Computed values

- Fe6Co2MnNi (P4mm), P4mm ordering, 14% unlike pairs: PET-OMat-S (machine-learned potential) E_rel (reference: P4mm ordering, 0% unlike pairs) 2.624 meV atom⁻¹